DFT results

We ran PW91 on CsPbBr2Cl [P4/mmm] and found that its hole mass (harmonic mean over directions) is 0.180 m_e.